Calculated properties

r2SCAN with spin-orbit coupling in second variation run on Ta4MnFe3 in P4/mmm finished: orbital moment of the most magnetic atom in r2SCAN = 0.045 μB